DFT results

Task: estimate the r2SCAN result for Mg on the Hf site adjacent to Lu on the Hf site in monoclinic HfO2 (remark: the host may rearrange around Lu_Hf–Mg_Hf(-1)).
Answer: ε(1−/3−) − Ev 0.79 eV

Q: What does r2SCAN with HSE06 band edges give for Sn on the In site in In2AlN3 in Cmc21?
A: The ε(1+/0) − Ev is 2.04 eV and the Ec − ε(1+/0) is 0.02 eV.

Q: What does r2SCAN+rVV10 with HSE06 band edges give for a missing Ga atom in HgGa4Sb4Te in R3m (site 3a at 0 0 0.2)?
A: The ε(0/1−) − Ev is 0.02 eV, the Ec − ε(0/1−) is 0.55 eV, the ε(1−/2−) − Ev is 0.14 eV, the Ec − ε(1−/2−) is 0.43 eV, the ε(2−/3−) − Ev is 0.39 eV and the Ec − ε(2−/3−) is 0.19 eV.

Task: estimate the HSE06 result for interstitial H in HgCdS2 in Pmn21.
Answer: ε(1+/0) − Ev 1.24 eV and Ec − ε(1+/0) 0.00 eV

Q: What does r2SCAN with HSE06 band edges give for substitutional In in cubic diamond (C)?
A: The ε(2+/1+) − Ev is 0.08 eV, the Ec − ε(2+/1+) is 5.22 eV, the ε(1+/0) − Ev is 0.97 eV, the Ec − ε(1+/0) is 4.33 eV, the ε(0/1−) − Ev is 1.84 eV and the Ec − ε(0/1−) is 3.46 eV.

Q: What does r2SCAN with HSE06 band edges give for Ce on In's site in InAlP2 in P-4m2?
A: The ε(1+/0) − Ev is 0.40 eV and the Ec − ε(1+/0) is 1.88 eV.

Q: What does HSE06 give for a missing O atom in Li4CaB10O16(OH)4 in Pnc2 (site 4c at 0.39 0.09 0.06) (remark: further charges may be stable)?
A: The ε(2+/0) − Ev is 3.18 eV and the Ec − ε(2+/0) is 3.68 eV.

Task: estimate the r2SCAN+rVV10 with HSE06 band edges result for vanadium on the Ga site in BiIn2GaS6 in P21/m.
Answer: ε(2+/1+) − Ev 0.92 eV, Ec − ε(2+/1+) 1.80 eV, ε(1+/0) − Ev 1.09 eV, Ec − ε(1+/0) 1.63 eV, ε(0/1−) − Ev 2.37 eV and Ec − ε(0/1−) 0.35 eV

Q: What does r2SCAN with HSE06 band edges give for a Cu interstitial in tetragonal Cu2S?
A: The ε(1+/0) − Ev is 1.72 eV, the Ec − ε(1+/0) is 0.02 eV, the ε(0/1−) − Ev is 1.73 eV and the Ec − ε(0/1−) is 0.01 eV.

Task: estimate the r2SCAN result for a missing Sc atom in C-type Sc2O3.
Answer: ε(0/3−) − Ev 0.96 eV

Task: estimate the PBE0 result for H at an interstitial site adjacent to a missing N atom in β-Si3N4 (remark: the host may rearrange around v_N–H_i(0)).
Answer: ε(2+/0) − Ev 2.03 eV and ε(0/2−) − Ev 4.53 eV

Q: What does HSE06 give for S on the Cl site in CdCON2H4Cl2 in P-1 (site 2i at 0.19 0.69 0.99)?
A: The ε(1+/0) − Ev is 0.38 eV, the Ec − ε(1+/0) is 4.87 eV, the ε(0/1−) − Ev is 1.63 eV and the Ec − ε(0/1−) is 3.63 eV.